mBEEF predicts that Hg₄Cd₂Mg₂TeSe₇ [I4mm] (remark: doubtful: it includes the strain energy of another functional's geometry) has an energy of mixing from MgCdHg2Te4 and MgCdHg2Se4 in the P4mm structure of 38.43 meV/atom.